PbSn2HgTe4 in P2/m, neutral Te-on-Sn antisite (site 1 of 2), 32-atom cell by HISS => density of electronic states g(E) within roughly 0.4 eV on either side of the Fermi level 0.234 states/eV per atom
BiGaSe₃ in P2₁/m by GGA-PBEsol => cell length a 7.671 Å, lattice constant b 3.901 Å, unit-cell edge length c 10.03 Å, D_calc 5.710 g cm⁻³, nearest-neighbor distance averaged over all atoms 2.560 Å, β (conventional cell) 92.74 deg
Pb₇S₃Se₄ in Cm, neutral Se on the S site (Se_{S}) (site 2 of 3), 42-atom cell by HISS => computed maximum gap around the Fermi energy 0.919 eV, computed energy gap between occupied and unoccupied states 0.919 eV
TaW₂Mo in P4mm, neutral Ta on the W site (Ta_{W}) (8-fold site), 32-atom cell, from the pure elements by GGA-PBEsol => defect formation enthalpy ΔHf -0.2 eV
Pb₂CdSe₂Te in Immm, neutral Te monovacancy (V_{Te}), 30-atom cell, from the pure elements by LDA (remark: doubtful: it includes the strain energy of another functional's geometry) => defect formation enthalpy ΔHf 2.3 eV
full-Heusler ScPd₂Pb by OFR2 => density of electronic states g(E) within roughly 0.2 eV on either side of the Fermi level 0.468 states/eV per atom, avg. Fermi velocity vF 5.608 10⁵ m/s
Mo₅B₂P in Fmmm, Se on the P site (Se_{P}), 1 in 4 by r²SCAN+SOC => density of electronic states g(E) within roughly 0.4 eV on either side of the Fermi level 0.623 states/eV per atom
La₂Pd₃InSn₄ in P4̄m2, neutral In interstitial (Inᵢ), 30-atom cell, from the pure elements by SevenNet-l3i5 (machine-learned potential) => defect formation enthalpy ΔHf 2.1 eV
Fe₅MnCoNi₅ in Cm by MEAM (force field) => bulk modulus 178 GPa
Ti2Ag5 in I4/mmm, (110) surface, 6.1 Å film by HSE => computed bandgap energy 0.0 eV
Cd2OTe in I-42d, neutral Cd vacancy, 32-atom cell, from the pure elements by HSE (remark: doubtful: it includes the strain energy of another functional's geometry) => defect formation enthalpy ΔHf 2.0 eV
A15 Nb3Ge in Pm-3n, Fe substituting for Ge, 1 in 8 by r²SCAN => substitutional energy 1.8 eV
LuLaO₂(112̄0) slab in R3̄m, 6.7 Å film by GGA-PBEsol => density of electronic states g(E) within roughly 0.2 eV on either side of the Fermi level 0.549 states/eV per atom
Sr₂Ir₃PtGa₄ in P4̄m2, Li on the Ga site (Li_{Ga}) (site 1 of 3), 1 in 16 by r²SCAN => density of electronic states g(E) within roughly 0.4 eV on either side of the Fermi level 0.341 states/eV per atom
nickel disulfide, Ir on the Ni site (Ir_{Ni}) in a sheet, 1 in 8 by r²SCAN+rVV10 => computed maximum gap around the Fermi energy 0.834 eV, computed energy gap between occupied and unoccupied states 0.000 eV
Nb3Ir in Pm-3n, Pd substituting for Nb, 1 in 24 by HSE (remark: doubtful: it includes the strain energy of another functional's geometry) => substitutional energy 0.7 eV
Ga2Si2O7 in C2/m by r²SCAN => average distance from Ga to its 6 nearest neighbors 2.020 Å
Ga₂Al₂NP₃ in Pm, Sn on the Al site (Sn_{Al}) (site 1 of 4), 1 in 8 by HSE => substitutional energy 2.5 eV
Pt₅Au(110) slab in P4/mmm, 5.9 Å film by GGA-PBEsol => specific surface energy 2.1 J m⁻²
InAlBi₂(110) slab in I4̄2d, 7.0 Å film by HSE => computed bandgap energy 0.5 eV
Ag₂In₂GeO₆ in C2/m by r²SCAN => ΔHf -1.3 eV atom⁻¹
La₂Zn₃Ga₂ in C2/m by GGA-PBEsol => ΔHf -0.5 eV atom⁻¹
tetragonal chromium monoboride(100) slab in I4₁/amd, 5.8 Å film by PBEsol+DMFT => long-time d-shell moment in the paramagnet (maximum over sites) 2.145 μB, largest instantaneous d-shell magnetic moment 2.835 μB
ZrPd₂Al₅(100) slab in I4/mmm, 10.2 Å film by GGA-PBEsol => density of electronic states g(E) within roughly 0.2 eV on either side of the Fermi level 0.382 states/eV per atom
Mn₂VS₄(001) slab in C2/m, 15.6 Å film by GGA-PBEsol => density of electronic states g(E) within roughly 0.2 eV on either side of the Fermi level 0.748 states/eV per atom, DOS spin polarization near EF -20.62 %, highest spin moment of any atom 2.592 μB
RhNi3Al4 in P4/mmm by r²SCAN => cell length a 2.901 Å, unit-cell edge length c 11.54 Å
SnGe5 in P-3m1, neutral Sn interstitial, 36-atom cell, Sn-rich by HSE (remark: doubtful: it includes the strain energy of another functional's geometry) => defect formation enthalpy ΔHf 2.3 eV
Zr₂GaSb₃ in P4̄m2, Ta on the Zr site (Ta_{Zr}), 1 in 8 by r²SCAN => substitutional energy 1.6 eV
MoP, (110) film, about 8 Å thick, with As for the outermost P by GGA-PBEsol => density of electronic states g(E) within roughly 0.2 eV on either side of the Fermi level 0.825 states/eV per atom
Lu2TlF7 in Cmmm, (100) surface, 3.4 Å film by r²SCAN => electron affinity χ 2.8 eV
Zr₃VC₂ in P6₃/mmc, neutral C monovacancy (v_{C}), 36-atom cell by r²SCAN (remark: not the ground state) => mean radial shift ⟨Δr⟩ of the defect's first neighbours (negative if inward) 0.093 Å
TaPt, (110) film, about 9 Å thick ({11-22} on the underlying hexagonal axes), with Cu for the outermost Pt by r²SCAN => E_vac − EF 4.4 eV